Simulation summary

According to PBE0-D3(BJ), gaseous [Zr(NMe2)4]2 has a shortest center-to-ligand Zr-N distance of 2.056 Å, a longest Zr–N distance from central atom to ligand of 2.433 Å, an intrinsic atomic orbital charge on the central Zr of 1.39 e, a q_Bader(Zr), central atom of 2.42 e and a d(M···M), M = central atom of 3.606 Å.